Calculated properties

HSE06 on r2SCAN geometries run on amorphous oxide with a metal composition of In:Ga:Zn = 1:4:1, O atom (bonded to 2 Ga and 2 Zn; 3.53 Å from the defect) at interstitial H (charge -1; as a hydroxyl; nearest metals Ga at 2.4 Å, Ga at 2.4 Å, Ga at 2.5 Å, In at 2.6 Å and Ga at 2.8 Å) (remark: such values missed their lab check; a learned potential made the glass; metals trap two of the electrons, and in HSE06 such forms are almost never as stable as charge +1; includes a lasting rearrangement of the glass) finished: ¹⁷O quadrupole coupling C_Q (eQV_zz/h) = 3.89 MHz
DFT-r2SCAN run on one additional Ir atom in an amorphous borosilicate network with four B atoms per 15 Si atoms, defect charge +2, energetically preferred site of each cell, arithmetic mean over cells (remark: this method missed its lab check; the glass is a bond-switching model) finished: distance from Ir to its nearest neighbor = 2.05 Å
DFT-HSE06 run on monoclinic hafnium dioxide in P2_1/c, Mg–Ta complex (Mg_Hf–Ta_Hf), charge -2, spin 1/2, about C1 symmetry, nucleus: O with 1 Ta at 2.02 Å and 2 Hf at 2.06 to 2.11 Å, 2.02 Å from the atom with the most spin finished: isotropic hyperfine parameter a for ¹⁷O = 3.50 MHz, A_dip(¹⁷O) (A∥ = A_iso + 2A_dip) = -3.26 MHz, ¹⁷O CQ = -1.61 MHz, EFG asymmetry parameter η = 0.89, spin density integrated over the atom's Voronoi cell = 0.036 electrons, l = 1 component of the spin population in the atom's PAW sphere = 0.003 electrons
PBEsol on HSE06 geometries run on diamond cubic Si in Fd-3m, Au on Si's site next to In on Si's site, charge 0, spin 1, about C3v symmetry, nucleus: In with 3 Si at 2.54 Å and 1 Au at 2.75 Å, part of the defect, 2.75 Å from the atom with the most spin (remark: the ground state is unsure; the isotropic part lacks core polarization) finished: isotropic hyperfine coupling constant a_iso for ¹¹⁵In = -34.2 MHz, axial hyperfine parameter b for indium-115 (with A∥ = a + 2b) = -5.01 MHz
harmonic transition-state theory on optB88-vdW//rev-vdW-DF2 run on CHCHCH–H bond-breaking step CH2CHCH* → CHCHCH* + H* on Ni-terminated δ-Ni2Si(100) (b < a < c) with 15.3 Si nm⁻² preadsorbed, lateral cell area: 1.05 nm² (remark: the same calculation in rev-vdW-DF2 missed its lab check on clean surfaces' barriers; the surface itself rearranges) finished: log10 kf(200 °C) in s⁻¹ = -1.4, log10 kf(300 °C) in s⁻¹ = 1.3, log10 kf(400 °C) in s⁻¹ = 3.2
ωB97M-V/C-PCM//B3LYP-D4 run on H3PO4-assisted hydrolysis of the Si-O bond of Si(CH2SiH3)(OH)2-OSiH3 in water (cluster model of a low-k film or silane monolayer), 3 additional explicit water molecules, 1 M etchant, associative mechanism (remark: this method missed its lab check) finished: ΔGRC relative to isolated reactants (T = 25 °C) = 19.9 kJ mol⁻¹, free energy ΔG of the reaction intermediate referenced to infinitely separated reactants (adduct, 25 °C) = 99.7 kJ mol⁻¹, Gibbs free energy change from the separated reactants to the product complex at 25 °C = 24.6 kJ mol⁻¹
r2SCAN on a learned potential's geometries run on additional N atom in a-Mo2C, mean of the per-cell values (remark: a learned potential made the glass; too high, as those sites weren't relaxed in DFT) finished: median site energy of the other sites relative to the most stable site = 2.81 eV
r2SCAN on HSE06 geometries run on hexagonal boron nitride, Be–Be complex (Be_B–Be_B), at the measured lattice, charge +1, spin 3/2, about C1 symmetry, nucleus: B with 3 N at 1.43 to 1.45 Å, 1.43 Å from the atom with the most spin (remark: in a test radical the isotropic part was over 25% off the all-electron value) finished: isotropic ¹¹B hyperfine coupling constant = -9.99 MHz, dipolar hyperfine coupling T of ¹¹B (A∥ = a_iso + 2T) = 1.32 MHz